Simulation summary

Crystal  Space group  Method  Result
triclinic C20H25NO4  P1  r2SCAN with spin–orbit coupling  VB spin splitting 0.00 meV; conduction-band spin splitting Δ_c 0.00 meV
trigonal Tl6O2Se  P31m  r2SCAN with spin–orbit coupling  VB spin splitting 0.00 meV; linear-in-k valence-band spin-splitting parameter 0.13 eV Å; conduction-band spin splitting Δ_c 0.00 meV; conduction-band spin-splitting constant α 0.20 eV Å
triclinic WNBr3  P-1  r2SCAN with spin–orbit coupling  VB spin splitting 0.00 meV; linear-in-k valence-band spin-splitting parameter 0.00 eV Å; conduction-band spin splitting Δ_c 0.00 meV; conduction-band spin-splitting constant α 0.00 eV Å
monoclinic CrLaO4Cl  C2/m  r2SCAN with spin–orbit coupling  VB spin splitting 0.00 meV; linear-in-k valence-band spin-splitting parameter 0.00 eV Å; conduction-band spin splitting Δ_c 0.00 meV; conduction-band spin-splitting constant α 0.00 eV Å
triclinic C12H12N2O2S2  P-1  r2SCAN with spin–orbit coupling  VB spin splitting 0.00 meV; linear-in-k valence-band spin-splitting parameter 0.00 eV Å; conduction-band spin splitting Δ_c 0.00 meV; conduction-band spin-splitting constant α 0.00 eV Å
orthorhombic NbNa3S4  Fdd2  r2SCAN with spin–orbit coupling  VB spin splitting 2 meV; conduction-band spin splitting Δ_c 0.00 meV
orthorhombic calcium thioaluminate (CaAl2S4)  Pnma  r2SCAN with spin–orbit coupling  VB spin splitting 0.00 meV; linear-in-k valence-band spin-splitting parameter 0.00 eV Å; conduction-band spin splitting Δ_c 0.00 meV; conduction-band spin-splitting constant α 0.00 eV Å
CsY(CO3)2  C2/c  r2SCAN with spin–orbit coupling  VB spin splitting 0.00 meV; linear-in-k valence-band spin-splitting parameter 0.00 eV Å; conduction-band spin splitting Δ_c 0.00 meV; conduction-band spin-splitting constant α 0.00 eV Å
Tl(H2S)(SH)  P-1  r2SCAN with spin–orbit coupling  VB spin splitting 0.00 meV; linear-in-k valence-band spin-splitting parameter 0.00 eV Å; conduction-band spin splitting Δ_c 0.00 meV; conduction-band spin-splitting constant α 0.00 eV Å
K2PdCl2F4  I4/mmm  r2SCAN with spin–orbit coupling  VB spin splitting 0.00 meV; linear-in-k valence-band spin-splitting parameter 0.00 eV Å; conduction-band spin splitting Δ_c 0.00 meV; conduction-band spin-splitting constant α 0.00 eV Å
K3BS3O12  Ibca  r2SCAN with spin–orbit coupling  VB spin splitting 0.00 meV; linear-in-k valence-band spin-splitting parameter 0.00 eV Å; conduction-band spin splitting Δ_c 0.00 meV; conduction-band spin-splitting constant α 0.00 eV Å
triclinic C10H15LiO2S  P-1  r2SCAN with spin–orbit coupling  VB spin splitting 0.00 meV; linear-in-k valence-band spin-splitting parameter 0.00 eV Å; conduction-band spin splitting Δ_c 0.00 meV; conduction-band spin-splitting constant α 0.00 eV Å